Calculated properties

- Y4SbPSe2 (P2/m), 121Sb Mössbauer spectrum: r2SCAN+rVV10 δ_IS (Sb, rel. to InSb) 1.67 mm/s, e²qQ for Sb -0.58 mm/s, Sb-site V_zz 1.32 ×10²¹ V/m², η of the EFG at Sb 0.03
- BaSb2Te4 (Cmcm), 121Sb Mössbauer effect: r2SCAN+rVV10 δ_IS (Sb, rel. to InSb) -6.45 mm/s, e²qQ for Sb 2.41 mm/s, Sb-site V_zz -5.49 ×10²¹ V/m², η of the EFG at Sb 0.20
- Sr2Rh3Sb2 (C2/m), 121Sb Mössbauer spectrum: r2SCAN δ_IS (Sb, rel. to InSb) 1.86 mm/s, e²qQ for Sb -1.66 mm/s, Sb-site V_zz 3.78 ×10²¹ V/m², η of the EFG at Sb 0.64
- NaBa3SbS6 (R-3c), 121Sb Mössbauer spectrum: r2SCAN+rVV10 δ_IS (Sb, rel. to InSb) 3.11 mm/s, e²qQ for Sb 0.15 mm/s, Sb-site V_zz -0.34 ×10²¹ V/m², η of the EFG at Sb 0.00
- ZrRuSb (F-43m), 121Sb Mössbauer effect: r2SCAN δ_IS (Sb, rel. to InSb) 2.37 mm/s, e²qQ for Sb 0.00 mm/s
- Y5Bi2Sb2 (Cmce), 121Sb Mössbauer spectrum: r2SCAN+rVV10 δ_IS (Sb, rel. to InSb) 1.54 mm/s, e²qQ for Sb -1.37 mm/s, Sb-site V_zz 3.12 ×10²¹ V/m², η of the EFG at Sb 0.43
- Ba2Mg4Sn3Sb (P-4m2), 121Sb Mössbauer effect: r2SCAN δ_IS (Sb, rel. to InSb) -0.89 mm/s, e²qQ for Sb 9.95 mm/s, Sb-site V_zz -22.7 ×10²¹ V/m², η of the EFG at Sb 0.00
- Ti8ZnSb2 (C2/m), 121Sb Mössbauer spectrum: r2SCAN δ_IS (Sb, rel. to InSb) 1.92 mm/s, e²qQ for Sb -2.68 mm/s, Sb-site V_zz 6.11 ×10²¹ V/m², η of the EFG at Sb 0.27
- Mg4Zn3Sb2O12 (C2/c), 121Sb Mössbauer spectrum: r2SCAN δ_IS (Sb, rel. to InSb) 7.67 mm/s, e²qQ for Sb 3.02 mm/s, Sb-site V_zz -6.90 ×10²¹ V/m², η of the EFG at Sb 0.32
- ScPd4Sb (C2/m), 121Sb Mössbauer spectrum: r2SCAN δ_IS (Sb, rel. to InSb) 2.08 mm/s, e²qQ for Sb 4.90 mm/s, Sb-site V_zz -11.2 ×10²¹ V/m², η of the EFG at Sb 0.73
- Mg14CuSb (P-6m2), 121Sb Mössbauer effect: r2SCAN δ_IS (Sb, rel. to InSb) -1.08 mm/s, e²qQ for Sb -3.70 mm/s, Sb-site V_zz 8.45 ×10²¹ V/m², η of the EFG at Sb 0.00
- Ti4Ni15Sb (P4/mmm), 121Sb Mössbauer effect: r2SCAN δ_IS (Sb, rel. to InSb) 3.11 mm/s, e²qQ for Sb -1.81 mm/s, Sb-site V_zz 4.14 ×10²¹ V/m², η of the EFG at Sb 0.00